Simulation summary

Formula  Space group  Method  Calculated energy gap [eV]
Cs2TiF2Br2Cl2  Fmmm  DFT-HSE06  3.21